DFT results

Compound	Space group	System	Theory	Remark	Result
HfO2(-111) (monoclinic, hydroxylated, 2.3 terminal OH nm⁻² + 2.3 bridging OH nm⁻²)	-	surface O atom (bonded to H and Hf, and to Hf of the adsorbate; 0.1 Å above the adsorbate-free surface's top heavy atom) beside the adsorbed product of the step O-HfBr3* + H2O → O-HfBr2(OH)* + HBr (earlier: HfBr4 binds at O-H and loses Br as HBr), surface coverage 0.76 nm⁻²	PBEsol ΔSCF on r²SCAN+rVV10 geometries	its lab check passed, but had no case like this; the product may have lower forms	O 1s BE shift from the substrate signal 1.75 eV
α-cristobalite SiO2(101) surface with 4.9 single silanol groups/nm²	-	reaction O-W(NtBu)2(NMe2)* + H2S → O-W(NtBu)2(SH)* + HNMe2 (co-reactant's ligand exchange; following O-H* + W(NtBu)2(NMe2)2 → O-W(NtBu)2(NMe2)* + HNMe2; the grafted W is bonded to one O of the surface), periodic cell with a 1.63 nm² cross section	r²SCAN+rVV10	-	TS bond length of the new H-N bond 1.52 angstrom; TS bond length of the new W-S bond 3.04 angstrom; TS bond length of the scissile S-H bond 1.49 angstrom; TS bond length of the scissile W-N bond 2.05 angstrom; lower bound on the magnitude of the unstable-mode frequency at the transition state 564 cm⁻¹
Si	Fd-3m	interstitial Ga at the perfect screw dislocation, Burgers vector 1/2⟨110⟩, line along ⟨110⟩, core structure: glide set, reconstructed with a double period, one defect per 15.4 Å of line	r2SCAN meta-GGA	this method missed its lab check	defect–dislocation binding energy at midgap EF, q = 0 at the core and q = +1 in the bulk, positive for attraction 1.48 eV; defect–dislocation interaction energy at defect charge q = +1, with attraction counted as positive 1.25 eV
OH adsorbed on GaAs(110), with one OH on each top Ga and one H on each top As	-	coverage 0.74 per nm², reacted: OH2 (with H from the surface, unbound)	HSE06-D3//r²SCAN+rVV10	not checked against measurements; the surface is metastable, as it has a lower form; other products may be lower	reaction energy for chemisorption from the gas, with reaction at the surface (negative = exothermic) -2.67 eV
tetragonal strontium titanium oxide	-	Ir at the Ti position, defect charge +2, electron spin 3/2, point symmetry ~C1	DD-PBE0 on HSE06 geometries	some of the distortion may be the host's own	total spin population on the Ir atoms 1.55 electrons; total spin population on the O atoms 1.42 electrons; total spin population on the Sr atoms 0.02 electrons; total spin population on the Ti atoms 0.00 electrons
Al2Ca	Fd-3m, No. 227	single additional Ca atom, occupying an Al site after displacing its Al atom	PBEsol + dilute-defect thermodynamics	not checked against measurements	low-temperature effective formation energy at exact stoichiometry 4.08 eV
a-Al2O3 with F at an areal density of 7.2 × 10¹⁴ cm⁻²	-	etch step *AlF + *O + HF(g) + HF(g) → *AlF-F + *O-H + HF(g) (HF splitting its H-F bond over AlF and O, with a second HF as the proton's relay), one Al at the site, coordinated before reaction to one F (1.78 Å) and four O (1.80, 1.88, 1.88, 1.88 Å), cell area 1.11 nm²	rev-vdW-DF2//r²SCAN+rVV10	not checked against measurements; a higher saddle may lie on the way; a lower path may exist; one patch of a glass that a learned potential made; one site of one small amorphous model; the surface is metastable, as it has a lower form	ΔE‡ relative to the adsorbed reactants 0.52 eV; transition-state energy minus the sum of the isolated reactant energies -1.48 eV; activation energy of the reverse reaction starting from the adsorbed products 0.35 eV
reaction Rh(acac)(cod)* → Rh(CH3C(O)CHC(CH2)O)(cod)* + H* on Rh(111) precovered with 11.4 Al per nm²	-	1.57 nm² cell, acac: acetylacetonate, cod: 1,5-cyclooctadiene	harmonic transition-state theory on optB88-vdW//rev-vdW-DF2	the same calculation in rev-vdW-DF2 missed its lab check on clean surfaces' barriers; the layer has a lower arrangement that the search missed; the surface itself rearranges; the search may have missed a lower arrangement of the layer; may be too fast, as any rise to the separated fragments isn't counted	log10 of the reaction probability per incident gas molecule at 300 °C 0.0
perovskite BaZrO3 with 1 Mg for Zr and 1 O vacancy in 8 formula units	-	lowest arrangement found, stress-free, space group Cm, pseudocubic axes a ≤ b ≤ c	DFT (PBEsol)	the same calculation in r2SCAN+rVV10 missed its lab check; functionals disagree on whether it's polar; the cell is polar, so this may be a frozen ferroelectric's response	a-axis soft-mode frequency 203 cm⁻¹; soft-mode frequency (E ∥ b) 203 cm⁻¹; soft phonon frequency for polarization along c 81 cm⁻¹; soft-mode fraction of the ionic dielectric tensor component ε_ion,aa 0.08; relative contribution of the soft mode to the lattice dielectric constant along b 0.08; fraction of the c-axis ionic permittivity due to the soft mode 0.19
Ga-Zn-O in the amorphous phase (Ga:Zn at. ratio 1:1)	-	O atom (bonded to 1 Ga and 2 Zn; 2.93 Å from the defect) at an O vacancy holding one H (charge +1; as H on metal; the missing O was bonded to 1 Ga and 2 Zn; nearest metals Zn at 2.0 Å, Ga at 2.1 Å, Zn at 2.3 Å, Ga at 2.9 Å and Ga at 3.2 Å)	LAK on r²SCAN geometries	such values missed their lab check; a learned potential made the glass	C_Q (e²qQ/h) of ¹⁷O 4.88 MHz
aqueous-phase Si–Cl bond scission in SiCl2(OH)-Cl by water (aided by HF)	-	3 additional explicit H₂O, etchant at 1 mol L⁻¹, associative reaction path	PBE0-D3(BJ)/SMD//B3LYP-D4	this method missed its lab check; another of the molecules may react from a side branch more easily	largest free energy barrier at 25 °C measured from the reactants or any preceding minimum 50.9 kJ/mol; log₁₀(k_TST/s⁻¹) per bond (25 °C, [etchant] = 1 M) 3.9
cyclo[CH2CH2CH2CH2CH2CH2]* → cyclo[CH2CH2CH2CH2CH2CH]* + H* on Pt(111)	-	-	RPBE//rev-vdW-DF2	-	apparent activation energy relative to the gas-phase reactant 1.25 eV
the reaction N2H4* → 2 NH2* on Mo(321) precovered with 3.0 (CH3)3CN per nm²	-	1.67 nm² cell	harmonic transition-state theory on optB88-vdW//rev-vdW-DF2	the same calculation in rev-vdW-DF2 missed its lab check on clean surfaces' barriers; the layer has a lower arrangement that the search missed; the layer rearranges into a higher form than its reference, and a lower one may exist; the search may have missed a lower arrangement of the layer; any barrier to entering the layer is left out	log10 of the reactive sticking probability at 300 °C, assuming no blocking by the layer 0.0
clean CoO(100)	-	reaction Co* + TaCl5(g) → [1 Ta in Co's place, with 3 Cl adsorbed]* + CoCl2(g) at a top Co atom (originally bonded to 5 O), lateral cell area of 1.42 nm²	rev-vdW-DF2//r²SCAN+rVV10	not checked against measurements; a structure isn't fully relaxed; its electronic state is in doubt	reaction energy ΔE of the surface conversion -2.69 eV
AlN(10-10) surface with one OH on every surface Al atom and one H on every surface N atom	-	etch step *Al + *NH2 + HF(g) → *Al-F + NH3(g) (HF turning NH2 into NH3; once the site has reacted with 1 HF), periodic slab with a lateral area of 0.93 nm²	r²SCAN+rVV10	the surface is metastable, as it has a lower form	Δμ⊥ per cell (outward positive, post-step minus pre-step surface, any gas product gone) -0.11 e Å
reaction Ir(hfac)(CO)2* → Ir(CO)2* + hfac* on Ir(111) precovered with 5.6 NH per nm²	-	1.61 nm² cell, hfac: hexafluoroacetylacetonate	harmonic transition-state theory on r²SCAN+rVV10//rev-vdW-DF2	the same calculation in rev-vdW-DF2 missed its lab check on clean surfaces' barriers; the layer rearranges into a lower form than its reference; the layer has a lower arrangement that the search missed; the barrier may be too high, as the path starts above the reactants' lowest state; counts from the reactant's rearranged layer; the top may be too high, as its layer is in a higher form than the reactant's; the search may have missed a lower arrangement of the layer; may be too fast, as any rise to the separated fragments isn't counted	log10 of the forward rate coefficient in s⁻¹ at 200 °C -2.5; log10 of the forward rate coefficient in s⁻¹ at 300 °C 0.1; log10 of the forward rate coefficient in s⁻¹ at 400 °C 1.9